Simulation summary

r2SCAN+rVV10 gives a tetragonal P4mm KNbO3(001) slab between two Co-terminated CoAl(001) contacts held at the same potential (17 cation planes thick, ending in NbO2, CsCl-type CoAl strained to fit the film, abrupt single-domain model, at the interface that the polarization points toward) (remark: not checked against measurements) a Nb(film)–Al(electrode) contacts per unit interface area of 6.3 per nm², a minimum Nb(film)–Al(electrode) interatomic distance d_min of 3.13 Å and a mean interfacial bond length between film Nb and electrode Al of 3.13 Å.